S at the Σ5 (310)[001] symmetric tilt grain boundary in fcc Au, one solute atom per 0.54 nm²
functional: r²SCAN
remark: this method missed its lab check
segregation energy from a substitutional site in bulk Au (negative if bound) (most stable site): -0.81 eV